- SrLaAsSe (P2/m): r2SCAN mean atomic volume 30.5 Å³/atom